Calculated properties

| compound | symmetry | functional | calculated smallest direct gap [eV] | hole mass (harmonic mean over directions) [m_e] |
|---|---|---|---|---|
| HgMgSeTe | Pmn21 | HSE06 | 1.135 | 0.417 |